Calculated properties

Within HSE06-D3(BJ)//r²SCAN+rVV10, a neutral O atom on P's site in InP(001) 2×2 surface under H coverage (1 H atom per dimer, A_cell = 1.39 nm²) (remark: r2SCAN+rVV10 missed its lab check; includes a rearrangement of the surface; the dopant has lost some of that site's bonds) is found to have a segregation energy from the ninth atomic layer to the top atomic layer (a covered site) (negative if favourable) of -1.18 eV.
Within binary-encounter-Bethe (BEB) theory on G0W0 levels//ωB97X-D3(BJ), gaseous GaH2(SMe) (name: dihydrido(methanethiolato)gallium) (remark: not checked against measurements) is found to have a total ionization cross section at an incident electron energy of 10 eV of 0.111 Å², a total ionization cross section at an incident electron energy of 12 eV of 0.810 Å², a total ionization cross section at an incident electron energy of 15 eV of 2.27 Å², a total ionization cross section at an incident electron energy of 20 eV of 4.94 Å², a total ionization cross section at an incident electron energy of 30 eV of 8.38 Å² and a total ionization cross section at an incident electron energy of 50 eV of 10.8 Å².
Within DFT-LDA, a bilayer of PtSSe (S-Pt-Se from the bottom) in AbC BaC stacking (atomic planes listed from the bottom, A/B/C for anions and a/b/c for cations) (remark: not checked against measurements) is found to have an E_VBM − E_vac (top side) of -5.010 eV and an E_CBM − E_vac (top side) of -4.392 eV.
the formation of Zr(N(CH3)2)3(SiH3) and SiH3N(CH3)2 from Zr(N(CH3)2)4 and Si2H6 in the gas phase was studied in ωB97M-V//ωB97X-D3(BJ) (remark: not checked against measurements), where its ΔH_rxn at 298 K equals 28.0 kJ mol⁻¹, its reaction free energy ΔG at 100 °C and 1 bar equals 23.9 kJ mol⁻¹, its reaction free energy ΔG at 200 °C and 1 bar equals 22.2 kJ mol⁻¹, its reaction free energy ΔG at 300 °C and 1 bar equals 20.5 kJ mol⁻¹ and its reaction free energy ΔG at 400 °C and 1 bar equals 18.7 kJ mol⁻¹.
Within HSE06 on r²SCAN geometries, Bi-doped ZnO (P63mc, 6.25% of Zn sites substituted, 2.6×10²¹ cm⁻³) (non-SOC calculation, ordered array of neutral impurities, host at its undoped r2SCAN lattice constants) (remark: this method missed its lab check; the Fermi level is uncertain) is found to have an εF − εv of 4.003 eV and an optical band gap widening of 1.728 eV.
Within LAK on r²SCAN geometries, an O atom (bonded to 2 In and 2 Zn at 2.00 to 2.34 Å) in amorphous indium gallium zinc oxide with an atomic ratio of In:Ga:Zn = 1:1:4 (pristine structure from quench run 5) (remark: such values missed their lab check; a learned potential made the glass) is found to have a ¹⁷O QCC (C_Q) of -1.07 MHz.
C diffusion along the Σ3 (110) twist grain boundary in bcc Mo was studied in DFT (PBEsol) (remark: the same calculation in r2SCAN missed its lab check), where its diffusion activation energy along [1-12], including any defect formation equals 1.91 eV, its diffusion activation energy along [1-1-1], including any defect formation equals 2.11 eV, its minimum activation energy over directions, referenced to bulk diffusion equals 0.57 eV and its activation energy of the triple product sδD_gb minus that of bulk diffusion (easiest direction) equals -0.68 eV.
Within G0W0@ωB97X-D3(BJ)//ωB97X-D3(BJ), gaseous Bi(NH2) (name: amidobismuth) (remark: not checked against measurements) is found to have a binding energy of occupied level 7 counted down from the HOMO, degenerate levels counted once of 16.0 eV, a binding energy of occupied level 8 counted down from the HOMO, degenerate levels counted once of 17.1 eV, a binding energy of occupied level 9 counted down from the HOMO, degenerate levels counted once of 18.7 eV and a binding energy of occupied level 10 counted down from the HOMO, degenerate levels counted once of 25.9 eV.
an interstitial O defect in the near-interface region of a SiO2/4H-SiC(11-20) stack (site in a-SiO2 at 0.6 Å from interface no. 1, coordinated by 2 Si in the +2 state and by 2 Si in the -2 state) was studied in HISS (remark: one site in one model; shallow levels aren't counted; its rebonding leaves an atom further out short of a bond; the defect moves or rebonds away from this site; its depth differs with its charge), where its stable charge state in the p-type limit (EF at the top of the 4H-SiC valence band) equals 2 e and its thermodynamically stable charge state with the Fermi level at the 4H-SiC CBM equals -2 e.
a-In-Ga-Zn-O (In:Ga:Zn = 10:1:1) containing an H_i defect (S1 (177-atom structural model)) was studied in r²SCAN + transition-state theory (remark: a learned potential made the glass; the activation energy is too high, to judge by measurements), where its log10 of the defect diffusion coefficient in cm²/s for charge state +1 at 100 °C equals -21.0, its log10 of the defect diffusion coefficient in cm²/s for charge state +1 at 200 °C equals -16.7, its log10 of the defect diffusion coefficient in cm²/s for charge state +1 at 300 °C equals -13.9 and its log10 of the defect diffusion coefficient in cm²/s for charge state +1 at 400 °C equals -11.9.
a nitrogen dangling bond with three Ga neighbours plus an added F atom, near the interface of SiO2 grown on the polar faces of Al0.25Ga0.75N (N-face Al0.25Ga0.75N(000-1)/SiO2, interface no. 2, 1.1 Å on the Al0.25Ga0.75N side) was studied in r2SCAN meta-GGA (remark: one site in one model; one charge is only metastable; a lower structure may be missing; the passivant also bonds to other atoms; a nearby site is lower; a lower state of another sort isn't counted; the same calculation in HSE06 missed its lab check), where its (+1/0) charge transition level above the VBM of Al0.25Ga0.75N equals -0.81 eV.
the reactant complex of the gas-phase ligand exchange Sb(N(CH3)2)3 + AlH3 → SbH(N(CH3)2)2 + AlH2(N(CH3)2) (multiplicity = 1) was studied in PW6B95-D3(BJ)//ωB97X-D3(BJ) (remark: not checked against measurements), where its H(298 K) − ΣH(free reactants, 298 K) equals -142.6 kJ mol⁻¹.